Computed values

| Crystal | System | Theory | Remark | BH [GPa] | Arithmetic mean of the Voigt and Reuss shear moduli [GPa] |
|---|---|---|---|---|---|
| polar orthorhombic (Pca21) HfO2 with Al on 6.25% of the cation sites, Sc on 6.25% of the cation sites and compensating vacancies on 3.12% of the O sites | stress-free, one quasi-random Hf28Al2Sc2O62 cell | DFT (PBEsol) | not checked against measurements; uncertain, as one strain is very soft | 179 | 66 |